Computed values

formula & symmetry & functional & result \\
\hline
MoAs2 & C2/m & DFT (r2SCAN) & field gradient Vzz (Mo) 5.57 ×10²¹ V/m²; field gradient's asymmetry (Mo) 0.81; quadrupole coupling size (Mo) 2.96 MHz; highest NQR line (Mo) 0.808 MHz \\
PuKBr$_5$ & No. 15 & r2SCAN+U & field gradient Vzz (K) -0.32 ×10²¹ V/m²; field gradient's asymmetry (K) 0.39; quadrupole coupling size (K) 0.462 MHz; highest NQR line (K) 0.237 MHz \\
UAgLi$_2$Br$_8$ & No. 2 & r2SCAN+U & field gradient Vzz (Li) 0.086 ×10²¹ V/m²; field gradient's asymmetry (Li) 0.67; quadrupole coupling size (Li) 0.083 MHz; highest NQR line (Li) 0.045 MHz; field gradient Vzz (Ag) -12.3 ×10²¹ V/m²; field gradient's asymmetry (Ag) 0.41 \\
CaGa3Al4 & P4/mmm & DFT (r2SCAN) & field gradient Vzz (Ca) 0.39 ×10²¹ V/m²; field gradient's asymmetry (Ca) 0.00; quadrupole coupling size (Ca) 0.380 MHz; highest NQR line (Ca) 0.081 MHz; field gradient Vzz (Al) -1.17 ×10²¹ V/m²; field gradient's asymmetry (Al) 0.52 \\
CuBS$_2$ & No. 4 & DFT (r2SCAN) & field gradient Vzz (Cu) 3.80 ×10²¹ V/m²; field gradient's asymmetry (Cu) 0.84; quadrupole coupling size (Cu) 20.2 MHz; highest NQR line (Cu) 11.2 MHz; field gradient Vzz (B) 1.93 ×10²¹ V/m²; field gradient's asymmetry (B) 0.36 \\
Sr5MgIn4 & P4/mmm & DFT (r2SCAN) & field gradient Vzz (Mg) 0.33 ×10²¹ V/m²; field gradient's asymmetry (Mg) 0.00; quadrupole coupling size (Mg) 1.57 MHz; highest NQR line (Mg) 0.471 MHz \\
SnAg$_4$F$_{10}$ & No. 87 & DFT (r2SCAN) & field gradient Vzz (Ag) -10.9 ×10²¹ V/m²; field gradient's asymmetry (Ag) 0.34; field gradient Vzz (Sn) -0.15 ×10²¹ V/m²; field gradient's asymmetry (Sn) 0.00 \\
AmRa$_2$S$_6$ & No. 137 & r2SCAN+rVV10 & field gradient Vzz (Ra) 14.2 ×10²¹ V/m²; field gradient's asymmetry (Ra) 0.06 \\
MnCaLi$_2$Cl$_6$ & No. 146 & r2SCAN+U & field gradient Vzz (Ca) 0.34 ×10²¹ V/m²; field gradient's asymmetry (Ca) 0.00; quadrupole coupling size (Ca) 0.336 MHz; highest NQR line (Ca) 0.072 MHz; field gradient Vzz (Mn) 0.187 ×10²¹ V/m²; field gradient's asymmetry (Mn) 0.00 \\
Al$_4$MnZnSe$_8$ & No. 5 & DFT (r2SCAN) & field gradient Vzz (Zn) 1.14 ×10²¹ V/m²; field gradient's asymmetry (Zn) 0.15; quadrupole coupling size (Zn) 3.35 MHz; highest NQR line (Zn) 1.00 MHz; field gradient Vzz (Mn) 1.03 ×10²¹ V/m²; field gradient's asymmetry (Mn) 0.25 \\
ScY$_2$LaSe$_4$ & No. 10 & DFT (r2SCAN) & field gradient Vzz (La) -1.33 ×10²¹ V/m²; field gradient's asymmetry (La) 0.39; quadrupole coupling size (La) 6.62 MHz; highest NQR line (La) 1.40 MHz; field gradient Vzz (Sc) -0.21 ×10²¹ V/m²; field gradient's asymmetry (Sc) 0.34 \\
DyAgSi & P-62m & DFT (r2SCAN) & field gradient Vzz (Ag) -1.72 ×10²¹ V/m²; field gradient's asymmetry (Ag) 0.04 \\
TiAgF$_6$ & No. 2 & DFT (r2SCAN) & field gradient Vzz (Ag) -24.1 ×10²¹ V/m²; field gradient's asymmetry (Ag) 0.03; field gradient Vzz (Ti) -5.93 ×10²¹ V/m²; field gradient's asymmetry (Ti) 0.07; quadrupole coupling size (Ti) 35.4 MHz; highest NQR line (Ti) 7.58 MHz \\
Mo$_2$O$_8$P & No. 19 & r2SCAN+U & field gradient Vzz (P) 0.61 ×10²¹ V/m²; field gradient's asymmetry (P) 0.81 \\
VNb$_5$Sb$_2$ & No. 115 & DFT (r2SCAN) & field gradient Vzz (V) -1.71 ×10²¹ V/m²; field gradient's asymmetry (V) 0.00; quadrupole coupling size (V) 2.15 MHz; highest NQR line (V) 0.461 MHz; field gradient Vzz (Sb) 2.78 ×10²¹ V/m²; field gradient's asymmetry (Sb) 0.17 \\
Ir$_4$BaGe$_6$ & No. 121 & DFT (r2SCAN) & field gradient Vzz (Ba) 16.2 ×10²¹ V/m²; field gradient's asymmetry (Ba) 0.00; quadrupole coupling size (Ba) 92.6 MHz; highest NQR line (Ba) 46.3 MHz \\